Simulation summary

| crystal | space group | case | method | remark | result |
|---|---|---|---|---|---|
| protonolysis reaction SnH$_2$(CH$_3$)$_2$(g) + H$_2$(g) → SnH$_3$(CH$_3$)(g) + CH$_4$(g) | - | - | CCSD(T)//ωB97X-D3(BJ) | the same calculation in ωB97M-V missed its lab check on activation energies; its basis overbinds saddles with such heavy atoms, so the barrier is probably too low | activation enthalpy at 298 K (from separated reactants, singlet path) 285.7 kJ/mol |
| alpha-Ga2O3 | R-3c | Zn on Ga's site, charge +1, 2 unpaired electrons | HSE06 (partly with r2SCAN force constants) + T-matrix | not checked against measurements; the defect's scattering is probably a little low; a charged defect's resonance can depend on the cell's size; leaves out scattering by the defect's spin or reorientation; the change in the bonds probably reaches beyond the atoms calculated | lowest resonant phonon-scattering frequency (sharp or broad, from the scattering phase shifts) 3.3 THz |
| the reaction SiH3N(CH3)2* → N(CH3)2* + SiH3* on Si-terminated C54-TiSi2(111) precovered with 13.2 F per nm² | - | 1.36 nm² cell | rev-vdW-DF2 | the layer has a lower arrangement that the search missed; the barrier may be too high, as the path starts above the reactants' lowest state; the surface itself rearranges; counts from the reactant's rearranged layer; the top may be too high, as its layer is in a higher form than the reactant's; the search may have missed a lower arrangement of the layer; may include a further rebuilding of the surface; the layer is metastable | N-Si distance in the transition state (breaking bond) 2.16 Å; magnitude of the transition state's imaginary frequency (rigid slab) 159 cm-1; net Bader charge on the adsorbate in the transition state -0.18 e; zero-point correction to the forward barrier -0.03 eV |
| Ge–H bond of the Ge cluster Ge(GeH$_3$)$_3$–H oxidized by aqueous H$_2$O$_2$ in the presence of HCl | - | 3 extra explicit H2O, preassociated etchant at 1 mol/L, concerted oxidation | r2SCAN-D4/SMD//B3LYP-D4 | this method missed its lab check | Gibbs energy of the reactant complex relative to the separated reactants (25 °C) 29.5 kJ/mol; Gibbs energy of the transition state relative to the separated reactants (Ge-O forms, H-O forms, Ge-H breaks and O-O breaks, 25 °C) 73.0 kJ/mol; Gibbs energy of the product complex relative to the separated reactants (25 °C) -349.8 kJ/mol |